DFT (r2SCAN) gives LiCoAs (P4/nmm) a ρλ product along the least favorable axis of 43.2 ×10⁻¹⁶ Ω m².
DFT (r2SCAN) predicts that NbFe3 (P63/mmc, no. 194) has a ρλ product along the least favorable axis of 19.8 ×10⁻¹⁶ Ω m² and a degree of spin polarization of the current of 14 %.
DFT (r2SCAN) gives CaMn2C2 (I4/mmm, no. 139) a ρλ product along the least favorable axis of 160 ×10⁻¹⁶ Ω m².
DFT (r2SCAN) gives SrPd2As2 (P4/nmm, no. 129) a ρλ product along the least favorable axis of 53.3 ×10⁻¹⁶ Ω m².
DFT (r2SCAN) predicts that NiGa3 (Pnma, no. 62) has a ρλ product along the least favorable axis of 14.8 ×10⁻¹⁶ Ω m².
DFT (r2SCAN) gives La3Au2 (P4/mbm, no. 127) a ρλ product along the least favorable axis of 20.0 ×10⁻¹⁶ Ω m².
DFT (r2SCAN) gives Zr3Co7Cu2 (R-3m, no. 166) a ρλ product along the least favorable axis of 23.7 ×10⁻¹⁶ Ω m² and a degree of spin polarization of the current of 18 %.
DFT (r2SCAN) gives KHgIn3 (I4mm, no. 107) a ρλ product along the least favorable axis of 19.6 ×10⁻¹⁶ Ω m².
DFT (r2SCAN) predicts that Nb4NiGe (P4/mcc, no. 124) has a ρλ product along the least favorable axis of 24.4 ×10⁻¹⁶ Ω m².
DFT (r2SCAN) predicts that Ca2Cu4ZnGa3 (P-4m2, no. 115) has a ρλ product along the least favorable axis of 14.3 ×10⁻¹⁶ Ω m².
DFT (r2SCAN) gives Gd5Au2Sb (I4/mcm, no. 140) a ρλ product along the least favorable axis of 38.4 ×10⁻¹⁶ Ω m² and a degree of spin polarization of the current of 2 %.
DFT (r2SCAN) predicts that UTc2Cu (P4/mmm, no. 123) has a ρλ product along the least favorable axis of 11.3 ×10⁻¹⁶ Ω m².
DFT (r2SCAN) gives SrAgAu2In (I-4m2, no. 119) a ρλ product along the least favorable axis of 20.0 ×10⁻¹⁶ Ω m².
DFT (r2SCAN) gives Mg14NiGa (Amm2) a ρλ product along the least favorable axis of 16.6 ×10⁻¹⁶ Ω m².
DFT (r2SCAN) predicts that Mg4Rh5Ge (P4/mmm, no. 123) has a ρλ product along the least favorable axis of 27.6 ×10⁻¹⁶ Ω m².
DFT (r2SCAN) predicts that Hf2PdCu3Al2 (P-4m2, no. 115) has a ρλ product along the least favorable axis of 19.7 ×10⁻¹⁶ Ω m².